Calculations on Ca4Ag4BiSb3 [Pm, monoclinic] with DFT (PBEsol) yield a mixing energy relative to CaAgSb and CaAgBi in the Pnma structure of 1.846 meV/atom.
Calculations on Pd3Sn4 [C2/m, monoclinic] with r2SCAN meta-GGA (remark: doubtful: two programs disagree under PBEsol) yield a unit-cell edge length a of 7.410 Å.
With WC, we obtain for BaSr2V2O8 [R3m, rhombohedral] an electron effective mass of 1.78 m_e.
With rVV10+SOC, we obtain for the TiAuAl(110) surface [I4mm, tetragonal] (film thickness 8.3 Å) a work function Φ of 4.50 eV.